DFT results

ordered Ga0.6In0.4Sb(11-20) surface (R3m), 4.4 Å thin film by DFT-PBEsol -> mean nearest-neighbor separation 2.660 Å, height difference between the highest and lowest nuclei in the film 3.124 Å, min. internuclear distance 2.603 Å